First-principles data

Calculations on CAsOF<sub>7</sub> (#11) with BSE on r2SCAN yield a C K-edge linear dichroism of 29.30 Mb and an energy of the first C K-edge peak below the conduction band minimum (BSE) of 7.4 eV.